Calculated properties

Task: estimate the r2SCAN ΔSCF on r2SCAN+rVV10 geometries result for a surface Si atom (bonded to 2 Si and Ge, and to O of the adsorbate; 2.8 Å below the adsorbate-free surface's top heavy atom) beside reacted O2 (inserted into a surface Si-Si bond) on Si₀.₅Ge₀.₅(100) surface with OH bound to the Si atom and H to the Ge atom of each dimer, on alternating sides of the row (coverage 0.82 × 10¹⁴ cm⁻²) (remark: one random arrangement of the alloy; other products may be lower).
Answer: Si 2p3/2 core ionization energy (relative to the vacuum level of the surface with no adsorbate, calibrated using one experimental peak) 104.42 eV, ΔBE(Si 2p3/2) vs. the substrate peak 0.78 eV, ΔBE_initial(Si 2p3/2) vs. substrate peak 0.46 eV and final-state contribution to the Si 2p3/2 core-level shift relative to the substrate peak 0.32 eV

Q: What does HSE06 (partly with r2SCAN force constants) + Boltzmann transport (3- and 4-phonon and isotope scattering) give for wurtzite InN [P63mc] (300 K, relaxation-time approximation)?
A: The phonon frequency at 10% thermal conductivity accumulation is 0.76 THz, the phonon frequency at 50% thermal conductivity accumulation is 2.7 THz and the phonon frequency at 90% thermal conductivity accumulation is 4.9 THz.

Task: estimate the binary-encounter-Bethe (BEB) theory on Hartree-Fock orbitals with an ωB97M-V threshold result for gaseous SbBr2(NH2) (name: amidodibromoantimony) (remark: not checked against measurements).
Answer: electron-impact ionization rate constant (Maxwellian EEDF, T_e = 2 eV) 4.5e-16 m³/s, electron-impact ionization rate constant (Maxwellian EEDF, T_e = 3 eV) 3.7e-15 m³/s, electron-impact ionization rate constant (Maxwellian EEDF, T_e = 5 eV) 2.3e-14 m³/s and electron-impact ionization rate constant (Maxwellian EEDF, T_e = 10 eV) 1.1e-13 m³/s

Task: estimate the PBE0-D3(BJ)//ωB97X-D3(BJ) result for the gas-phase electron-impact dissociative ionization e + MoCl₂(CO)₃ → MoCl(CO)₃⁺ + Cl + 2e (remark: not checked against measurements; a ground state's spin is unsure).
Answer: thermodynamic threshold (T = 0 K) 11.47 eV

Task: estimate the HSE06 hybrid DFT result for the B_Si–Sn_Si complex in alpha-quartz silicon(IV) oxide (charge 0, spin 1/2, about C1 symmetry, nucleus: Sn with 4 O at 1.90 to 1.97 Å, part of the defect, 1.97 Å from the atom with the most spin) (remark: the isotropic part lacks core polarization).
Answer: smallest-magnitude principal value of the ¹¹⁹Sn hyperfine tensor 190 MHz, intermediate-magnitude principal component of the tin-119 hyperfine interaction 212 MHz and largest-magnitude principal value of the ¹¹⁹Sn hyperfine tensor 227 MHz

Q: What does ωB97M-V/SMD//B3LYP-D4 with no outer waters give for the aqueous conversion of [Sc(HO2)(H2O)5]²⁺ (distorted pentagonal bipyramidal, singlet, ligand bound by 1 O and 1 OH, protonated at coordinated O) to [Sc(HO2)(H2O)7]²⁺ (dodecahedral, singlet, ligand bound by 1 O, protonated at O) (balanced by liquid water; ligand, in any protonation state: peroxide) (remark: not checked against measurements)?
A: The standard free energy change ΔG° at 25 °C is 41.6 kJ/mol.

Q: What does r2SCAN meta-GGA give for an In atom (bonded to 5 O; 2.79 Å from the defect) at an O vacancy holding one H (charge +1; as H on metal; the missing O was bonded to 2 In, 1 Ga and 1 Zn; nearest metals In at 2.1 Å, Zn at 2.2 Å, Ga at 2.2 Å, In at 2.8 Å and Ga at 3.3 Å) in amorphous InGaZnO₄ generated with a cooling rate of 3 K/ps (remark: such values missed their lab check, which had only other elements; a learned potential made the glass; includes a lasting rearrangement of the glass)?
A: The indium-115 quadrupolar coupling C_Q is -310 MHz and the η (EFG) is 0.23.

Q: What does r2SCAN with semicore states give for a Ga atom (bonded to 4 O at 1.83 to 1.89 Å) in amorphous In-Ga-Zn oxide (In:Ga:Zn = 4:2:3) (defect-free, quenched sample 5) (remark: such values missed their lab check; a learned potential made the glass)?
A: The nuclear quadrupole coupling constant C_Q of ⁷¹Ga is -14.6 MHz.

Q: What does rev-vdW-DF2//r2SCAN+rVV10 give for SiH₄ on β-Ga₂O₃(010) with a fluorinated surface of 2.9 terminal and 8.7 bridging F per nm² (intact molecule, surface coverage 0.73 nm^-2) (remark: not checked against measurements; the surface is metastable, as it has a lower form)?
A: The adsorption energy, negative when adsorption is favourable is -0.53 eV.

Q: What does harmonic transition-state theory on RPBE//rev-vdW-DF2 give for the reaction Al(CH3)I* → Al(CH3)* + I* on Al/Sc-terminated Al3Sc(111)?
A: The log10(k_f/s⁻¹) at 200 °C is 11.8, the log10(k_f/s⁻¹) at 300 °C is 12.0, the log10(k_f/s⁻¹) at 400 °C is 12.1 and the 300 °C reverse rate constant per site at unit coverages, log10(k/s⁻¹) is 10.7.

Task: estimate the harmonic transition-state theory on optB88-vdW//rev-vdW-DF2 result for the reaction SiCl2F2* → SiClF2* + Cl* on Si-terminated C54-TiSi2(111) (remark: the same calculation in rev-vdW-DF2 missed its lab check on barriers).
Answer: log10(k_f/s⁻¹) at 200 °C 5.4, log10(k_f/s⁻¹) at 300 °C 6.6, log10(k_f/s⁻¹) at 400 °C 7.4, 300 °C reverse rate constant per site at unit coverages, log10(k/s⁻¹) 2.4 and log10 of the reactive sticking probability at 300 °C -6.3

Task: estimate the rev-vdW-DF2 result for Ru(cyclo[CH2CHCHCHCHCH])(C6H6) adsorbed on Ru/Si-terminated CsCl-type RuSi(110) (remark: this method missed its lab check).
Answer: formation energy referenced to solid Ru and gas-phase CH₄ and H₂ 12.44 eV

Task: estimate the HSE06 on r2SCAN geometries result for Zn-site-doped ZnO (P63mc, [In]/([In]+[Zn]) = 2.78%, N_In = 1.2×10²¹ cm⁻³) (periodic charge-neutral doping, pristine r2SCAN lattice constants, SOC not included) (remark: not checked against measurements).
Answer: band velocity at E_F normalised to the undoped value after correction for band folding by the dopant array 1.01, retained spectral weight (unfolded band, Fermi surface) 91 %, indium admixture in the band at the Fermi energy 8.4 % and projected weight of the undoped band on the atom to be replaced, at the Fermi surface 1.3 %

Q: What does r2SCAN meta-GGA give for a free-standing [0001] nanowire (d = 0.46 nm) of hexagonal osmium [P6₃/mmc] (5 atoms per unit cell, T = 300 K, transport along the wire axis) (remark: not checked against measurements; the relaxation wasn't fully converged; magnetic here, unlike the bulk, perhaps spuriously; functionals differ widely on its moments; a lower magnetic state may have been missed)?
A: The ballistic conductance at -0.2 eV relative to the Fermi level is 4.56 G₀, the ballistic conductance at -0.1 eV relative to the Fermi level is 4.03 G₀, the ballistic conductance at +0.1 eV relative to the Fermi level is 3.70 G₀ and the ballistic conductance at +0.2 eV relative to the Fermi level is 2.99 G₀.

Q: What does r2SCAN+rVV10 on rescaled PBEsol geometries give for the step edge parallel to [010] between (100) terraces of cubic iridium [Fm-3m] (unreconstructed, monatomic step, from vicinal (501), terrace width 9.6 Å) (remark: this method missed its lab check)?
A: The step energy per repeat unit along the edge is 506 meV and the E_step per unit length is 131.6 meV/Å.

Task: estimate the rev-vdW-DF2//r2SCAN+rVV10 result for the reaction SiCl2(g) + Cl* → SiCl3* (insertion in a surface bond) at a surface Ge atom on Cl-covered Ge(110) (1.36 nm² supercell) (remark: not checked against measurements; includes the strain of a crowded layer).
Answer: adsorption energy prior to reaction, negative for binding -0.45 eV and ΔE_rxn from the separated reactants to the product -1.65 eV

Q: What does r2SCAN+rVV10//rev-vdW-DF2 give for H adatom on Mo(110) precovered with 7.1 SiCl per nm² (supercell area of 1.12 nm²) (remark: the same calculation in rev-vdW-DF2 missed its lab check on clean surfaces)?
A: The formation energy referenced to gas-phase H₂ is -0.33 eV and the change in adsorption energy relative to the clean surface (positive = weaker binding) is 0.48 eV.

Q: What does PBEsol on r2SCAN geometries give for Mo migration by the vacancy mechanism in NiSi [Pnma] (on Ni's site, paired with a vacancy of Ni, axes b < a < c, rich limits set by the pure elements or spontaneous vacancies, ignoring other compounds) (remark: the same calculation in r2SCAN missed its lab check; diffusion in real samples may be far faster)?
A: The activation energy of diffusion with equilibrium vacancies, Ni-rich is 3.95 eV and the activation energy of diffusion with equilibrium vacancies, Si-rich is 2.77 eV.

Task: estimate the r2SCAN-D4//ωB97X-D3(BJ) result for the gas-phase dissociation WOCl4(SMe2) → WCl4(SMe2) + O (remark: not checked against measurements).
Answer: D_0 5.99 eV

Q: What does r2SCAN-D4//ωB97X-D3(BJ) give for the electron-induced dipolar dissociation of gaseous RuOBr₃ into Br⁻ and RuOBr₂⁺ (remark: not checked against measurements)?
A: The thermodynamic threshold (T = 0 K) is 8.05 eV.

Q: What does LAK on r2SCAN geometries give for an O atom (neighbours Ga at 1.77 Å (which has 3 O), Zn at 1.96 Å (5 O), Zn at 1.99 Å (4 O); 2.62 Å from the defect) at an O vacancy holding two H (charge +1; as two H on metals; the missing O was bonded to 2 Ga and 1 Zn; nearest metals Zn at 1.8 Å, Ga at 1.9 Å, Ga at 2.2 Å, Ga at 3.0 Å and Ga at 3.3 Å) in amorphous GaZnO_x (Ga/Zn = 2/1) (remark: a learned potential made the glass; the structure isn't a minimum in HSE06; this form is never the stable one in HSE06)?
A: The s-channel spin population in the atom's projector augmented-wave sphere is 0.002 electrons and the n_p↑ − n_p↓ within the atomic PAW sphere is 0.093 electrons.

Task: estimate the B3LYP-D4/C-PCM result for the first transition state in the aqueous cleavage of the Si-N bond of Si(OH)3-NHSiH3 (a cluster model of silicon nitride) by HF with H3O⁺ (3 further explicit waters, etchant at 1 mol/L, its parts already together, associative path; at this point: Si-F forms and H transfer).
Answer: length of the Si–N bond to the leaving group 1.855 Å, imaginary frequency magnitude 126 cm-1, incipient Si–F bond length 2.479 Å and angle θ between the incipient bond and the bond to the leaving group (LG) 172 degrees

Q: What does DFT (PBEsol) give for a 2-atom Ta cluster on CH₃-terminated Si(111), with one CH₃ per top-layer Si atom (lowest-lying isomer found, unreacted with the support) (remark: the same calculation in r2SCAN+rVV10 missed its lab check; rests on an intact structure that is metastable against reacting with the surface; a lower structure may have been missed)?
A: The formation energy per metal atom (reference: bulk metal) is 5.54 eV and the average binding energy per atom of the supported cluster, free-atom reference (positive = bound) is 3.39 eV.

Q: What does RPBE//rev-vdW-DF2 give for the reaction Rh(C2H5)F5* → RhF5* + C2H5* on Rh(111) (remark: this method puts whole depositions too far uphill)?
A: The ΔE of reaction with adsorbates at infinite separation is 0.12 eV.

Task: estimate the HSE06 hybrid DFT result for N substituting for O, with F added, near the a-Al₂O₃/a-InGaZnO₄ interface (at a depth of 2.5 Å in amorphous InGaZnO₄ from interface 1) (remark: one site in one model).
Answer: integrated spin density in charge state 0 0.00 μB

Task: estimate the PBEsol on r2SCAN geometries result for an O vacancy (1.8 Å into the amorphous HfO2 from the electrode's outer plane; nearest its centre are Al at 1.7 Å, Hf at 2.1 Å and Hf at 2.2 Å) in a stack of a-HfO₂ between two Ti₃AlC(001) contacts (remark: atoms' shifts narrowly missed their lab check; one small model of the interface; the stack's own moments are left out).
Answer: Al 2p ΔBE due to the defect (initial state, single atom, r = 1.7 Å from the defect centre) -0.14 eV, Hf 4f ΔBE due to the defect (initial state, single atom, r = 2.1 Å from the defect centre) 0.02 eV, Hf 4f ΔBE due to the defect (initial state, single atom, r = 2.2 Å from the defect centre) 0.09 eV, O 1s ΔBE due to the defect (initial state, single atom, r = 2.4 Å from the defect centre) 0.12 eV, O 1s ΔBE due to the defect (initial state, single atom, r = 2.6 Å from the defect centre) 0.09 eV and O 1s ΔBE due to the defect (initial state, single atom, r = 2.8 Å from the defect centre) 0.06 eV

Q: What does r2SCAN + defect scattering theory give for interstitial N in Al2Ti [Cmmm] (with the a axis shorter than b) (remark: not checked against measurements)?
A: The isotropic average of the dilute-limit defect resistivity per at.% is 21.7 μΩ cm per at.%, the Δρ_0,a/c in the dilute limit is 16.3 μΩ cm per at.%, the b-axis residual resistivity per atomic percent in the dilute limit is 22.0 μΩ cm per at.% and the dilute-limit defect resistivity per at.% for current along c is 26.7 μΩ cm per at.%.

Task: estimate the rev-vdW-DF2 result for the bond scission of adsorbed Co(CH₂CHCH)(CO)₃ that gives Co(CO)₃* and CH₂CHCH* on the Si-terminated (111) surface of CoSi₂ (remark: this method puts whole depositions too far uphill).
Answer: ΔE of reaction with adsorbates at infinite separation -0.46 eV

Task: estimate the transition-state theory on HSE06-D3(BJ)//r2SCAN+rVV10 result for the reaction Ge2H6(g) → GeH3* + GeH3* (dissociative adsorption) at the two atoms of one dimer (bare Si and bare Si) on Si(001)-2×1 with H background coverage around the reaction site and one P atom just beneath that site (2.36 nm² supercell) (remark: r2SCAN+rVV10 missed its lab check on barriers; a lower path may exist).
Answer: log10 k_ads→TS (k in s⁻¹) at 800 °C 9.6 and log10 k_ads→TS (k in s⁻¹) at 1000 °C 10.1

Task: estimate the r2SCAN+rVV10 result for a polar Pca2_1 Hf₀.₅Zr₀.₅O₂(111) slab between the (0001) faces of two ruthenium electrodes shorted together (6 cation planes thick, ordered alloy, hcp Ru strained to fit the film, abrupt single-domain model, polarization counted from cubic fluorite, with 1 O added for each outermost cation at its top interface, polarized away from the top interface) (remark: not checked against measurements).
Answer: P_⊥(mid-film)/P_⊥(bulk) 74 %

Q: What does HSE06 + Boltzmann transport with a constant mean free path give for tetragonal LaPd₂Sb₂ [P4/nmm] (DFT-r2SCAN optimised crystal structure) (remark: not checked against measurements)?
A: The orbital MR (B ⊥ I, Bλ = 100 T nm, three-axis average) is 4.3 %, the orbital MR (B ⊥ I, Bλ = 1000 T nm, three-axis average) is 90 %, the longitudinal orbital magnetoresistance Δρ/ρ at Bℓ = 100 T nm, averaged over three axes is 1.5 % and the longitudinal orbital magnetoresistance Δρ/ρ at Bℓ = 1000 T nm, averaged over three axes is 19 %.

Q: What does r2SCAN with HSE06 band edges give for Bᵢ in monoclinic YAl₃N₄ [Cm] (alloy with an ordered atomic arrangement) (remark: a lower state may be missing; a charge may not be stable; the host's gap may be too narrow)?
A: The (+1/0) thermodynamic transition level above the valence band edge is 3.10 eV, the (+1/0) thermodynamic transition level below the conduction band edge is 0.60 eV, the (0/-1) thermodynamic transition level above the valence band edge is 3.27 eV and the (0/-1) thermodynamic transition level below the conduction band edge is 0.44 eV.